Simulation summary

aqueous cleavage of the Si-O bond of Si(OH)3-OAs(OH)2 (a cluster model of arsenic-doped oxide) by HF2⁻ with NH4⁺, extra explicit H2O: 3, etchant: 1 mol/L, preassociated, mechanism: associative
functional: ωB97M-V/SMD//B3LYP-D4
remark: this method missed its lab check
electronic energy of the entrance-channel complex relative to the separated-reactant asymptote: -54.0 kJ mol⁻¹
relative electronic energy of TS1 (Si–F bond forming, separated reactants = 0): -33.0 kJ mol⁻¹
ΔE_elec of the first intermediate (adduct) vs. separated reactants: -49.6 kJ mol⁻¹
electronic energy change from the isolated reactants to transition state 2 (hydrogen transfer): -39.5 kJ mol⁻¹
electronic energy of the second intermediate (adduct) relative to the isolated reactants: -48.3 kJ mol⁻¹
ΔE_el of the Si–O bond-breaking transition state TS3 vs. separated reactants: -50.2 kJ mol⁻¹

CaF2 (Fm-3m), interstitial F, net spin 0 μB at charge +1 and 1 μB at charge 0
functional: HISS
remark: the spin is unsure; may be a broken-symmetry spin state; such values missed their lab check
vertical transition energy for radiative electron capture, initial charge state +1: 6.17 eV
E_opt (vertical), hole photoionization to the valence band from charge +1: 4.43 eV